GGA-PBE predicts that Zn_Ga in GaInAsSb (Pmm2, no. 25) (sublattice concentration 1/8) (remark: doubtful) has an energy of substitution of 0.33 eV. GGA-PBEsol predicts that Bi_Zr in Ti3Zr2N5 (R-3m, no. 166) (sublattice concentration 1/8) has an energy of substitution of 7.96 eV. GGA-PBE gives AlGaPSb (R3m, no. 160) a density of states within about 0.2 eV of the Fermi energy of 0.030 states/eV per atom. HSE03 predicts that a 2D form of Sc6Se3Te4S2 has a calculated E_gap of 1.52 eV. GGA-PBE gives a sheet of ZrSnTe10 a density of states within about 0.4 eV of the Fermi energy of 0.403 states/eV per atom. r²SCAN gives BiNa3O4 (100) (I-42m, no. 121) (13.1 Å thick) a surface energy γ of 0.79 J/m^2. BLYP gives SnGeO4 (Pmmm) a bulk modulus of 144 GPa. EAM (force field) predicts that Cu3AgPt2 (010) (Amm2, no. 38) (5.5 Å thick) has a surface energy γ of 1.84 J/m^2.